DFT results

r2SCAN meta-GGA run on TaN in P-6m2, No. 187, Os impurity, rich limits set by the pure elements or spontaneous vacancies, ignoring other compounds (remark: this method missed its lab check) finished: equilibrium E_a for Ta-vacancy-assisted diffusion from the ground-state site, Ta-rich = 6.02 eV, N-rich equilibrium activation enthalpy of diffusion via V_Ta, with its most stable site as the zero of energy = 3.36 eV